Computed values

| Formula | Symmetry | Theory | Remark | Mixing energy relative to In3GaAl2P6 and In3GaSc2P6 in the C222 structure [meV per atom] |
|---|---|---|---|---|
| In3GaScAlP6 | #5 | DFT-LDA | doubtful: it includes the strain energy of another functional's geometry | 1.677 |